First-principles data

When manganese orthosilicate (No. 227) is calculated with r2SCAN+U, the formation energy is -2.5 eV/atom. As measured, Mn2SiO4 (tephroite, Pnma) has a formation enthalpy of -1678.5 kJ/mol (298 K).